DFT results

orthorhombic intermetallic BaCaSn2 (space group #63) / r2SCAN meta-GGA / ΔHf: -0.76 eV atom⁻¹
tetragonal silver mercury aluminum sulfide AgHg2AlS4 (space group #121) / r²SCAN+rVV10 / ΔHf: -0.54 eV atom⁻¹
C4H7AsO2S2 (space group Fdd2) / r²SCAN+rVV10 / ΔHf: -0.33 eV atom⁻¹
Mg3Hg2Se5 (space group I-4m2) / r²SCAN+rVV10 / ΔHf: -0.95 eV atom⁻¹
cubic mercury zinc selenide HgZn3Se4 (space group #215) / r²SCAN+rVV10 / ΔHf: -0.66 eV atom⁻¹
Ni3Sn-type AlLa3 (space group #194) / r2SCAN meta-GGA / ΔHf: -0.26 eV atom⁻¹
rhombohedral intermetallic Mn4Fe3Al (space group #166) / r2SCAN meta-GGA / ΔHf: 0.05 eV atom⁻¹
tetragonal Bi2YO4Br (space group #123) / r²SCAN+rVV10 / ΔHf: -2.23 eV atom⁻¹